According to r2SCAN, Y₂Pd₂Pt₄P in I4/mmm, #139 has a spectral width of the hyperbolic regime of 0.00 eV and an interband ε_2 averaged over 800–2500 nm of 33. At the r2SCAN+rVV10 level, Na2Tl2OBr2 in I4/mmm shows an in-plane (ab) hole effective mass of 14 m₀ and a m*_h,∥c of 2.0 m₀. At the r2SCAN level, YMg₂Cu₂ in I4/mmm, #139 shows a reflectivity at 450 nm of 57 %, a reflectivity at 550 nm of 65 %, a reflectivity at 633 nm of 66 % and a reflectivity at 650 nm of 67 %. At the r2SCAN level, ScZrSnC in P6₃mc, #186 shows a bulk modulus of 117 GPa. According to r2SCAN shifted to the HSE06 gap, CaZnSnO₄ in Imma, #74 has a refractive index n_a at 589 nm of 1.87, a n (E ∥ b, λ = 589 nm) of 1.90 and a RI at 589 nm (along c) of 1.89. At the r2SCAN+rVV10 level, HgIn3Br3 in R-3 shows an occupied Br 4p band center relative to the valence band maximum of -3.50 eV. At the r2SCAN shifted to the HSE06 gap level, K3ErSi3O8(OH)2 in Pnma (remark: 4f levels left out) shows a threshold energy for direct absorption of 1 per micrometer of 7.14 eV, a calculated offset of the absorption onset above the band gap of 0.60 eV, a threshold energy for direct absorption of 10 per micrometer of 8.24 eV, an absorption coefficient at 589 nm from direct transitions of 0.00 per μm and an ideal PCE at 0.5 μm absorber thickness (direct transitions only) of 0.0 %. At the r2SCAN level, SrPd₂In in R3̄m, #166 shows a CIELAB lightness of 77, an a* (CIELAB colour) of -4, a b* coordinate in CIELAB colour space of 5 and a chroma in the CIE L*a*b* colour space of 6.